DFT results

- Ta2SnO6 [#15], uniaxially strained by +2% along [010], zero transverse strain: r2SCAN+D3(BJ)-ATM strain energy 3.524 meV per atom, σ (uniaxial, tension positive) 4.340 GPa
- V6O [#162]: r2SCAN meta-GGA density of electronic states g(E) within roughly 0.2 eV on either side of the Fermi level 1.349 states/eV per atom
- CsVCl6 [F-43m]: GGA-PBEsol (remark: doubtful) hole eff. mass (directional harmonic avg.) 2.102 mₑ
- Pt2NiPdO8 [#2]: HSE12 theoretical band gap Eg 2.23 eV
- ordered BAl1.5In0.5N3 [#1]: GGA-PBEsol median optical excitation energy 8.110 eV
- TiWO5 [#26]: GGA-PBEsol electron effective mass m* 0.98 mₑ
- Ag5PdAl [P1]: r2SCAN meta-GGA density of electronic states g(E) within roughly 0.2 eV on either side of the Fermi level 0.297 states/eV per atom
- La2CoN3 [#71]: HSE06 hybrid DFT (remark: without LO-TO splitting) highest optical phonon frequency at Γ 529 cm⁻¹
- La3Zn4Si2 [#189]: r2SCAN meta-GGA ΔEf -0.51 eV per atom
- Mg4RhHg2Ag [#166]: GGA-PBEsol mean atomic volume 17.8 Å³ per atom
- MoRu2Ni [#123], uniaxially strained by +1.6% along [100], zero transverse strain: AM05 theoretical band gap Eg 0.00 eV
- Cu2Bi2ZrO4Se2 [#139]: HLE17 electron effective mass m* 0.29 mₑ
- Au3AgIn2 [#156]: r2SCAN meta-GGA theoretical band gap Eg 0.00 eV
- Nb3B4 [#71], (100) biaxial strain, ε = +1%: HSE06 hybrid DFT theoretical band gap Eg 0.00 eV; vs expt.: unstrained Nb3B4 (Immm): band gap 0 eV (metallic, no gap)
- CdGa2SiAs4 [I-42m]: GGA-PBEsol hole eff. mass (directional harmonic avg.) 0.066 mₑ, G_Hill 37.25 GPa, E_Hill 94.71 GPa, c11 104.9 GPa, c12 50.96 GPa
- Zr2Nb2Cr6CoNi [#10], with the lattice vectors of Ta2Nb2Cr6CoNi: HSE06 hybrid DFT density of electronic states g(E) within roughly 0.4 eV on either side of the Fermi level 0.784 states/eV per atom
- Sc2Ni6B [#225], +1.6% axial strain in the [110] direction: HSE12s mean atomic volume 11.7 Å³ per atom
- tellurium (Te) [#221]: PBEsol+D3(BJ) density of electronic states g(E) within roughly 0.2 eV on either side of the Fermi level 0.512 states/eV per atom, average band velocity magnitude at EF 16.80 10⁵ m/s
- TiSn3O8 [#71], (001) biaxial strain, ε = +1%: HSE06 hybrid DFT theoretical band gap Eg 3.63 eV
- W3Co2Al3 [P-62m], -1.2% biaxial strain in the (11-20) plane: HSE06 hybrid DFT mean atomic volume 14.0 Å³ per atom
- WTiSSe3 [#12], under 2 GPa pressure: r2SCAN+D3(BJ) lattice constant a 25.47 Å, lattice parameter b 3.295 Å, c lattice constant 5.794 Å, theoretical density 7.007 g/cm³, nearest-neighbor distance averaged over all atoms 2.476 Å, shortest S–neighbor distance in the first coordination shell 2.409 Å
- Pt3ZnPbSb [P1]: SevenNet-l3i5 (machine-learned potential) (remark: doubtful: it relaxed to a cell whose proportions differ from the given one's by over 8%) total-energy difference E − E(ordered Amm2) -8.365 meV per atom
- CrPt5 [#123], (001) biaxial strain, ε = +0.5%: PBEsol+SOC density of electronic states g(E) within roughly 0.2 eV on either side of the Fermi level 1.165 states/eV per atom
- plutonium monosilicide (PuSi) [#62]: r2SCAN-L (remark: doubtful: it includes the strain energy of another functional's geometry) ΔEf -0.66 eV per atom